Formula	Space group	Case	Functional	Calculated gap between filled and empty levels [eV]
GeCSi10	P1	neutral Si vacancy (site 9 of 10), 36-atom cell	HSE03	0.118
CuInO₂ (copper indium oxide)	P6₃/mmc	N substitutional on O, 25% N-doped	PBEsol	0.000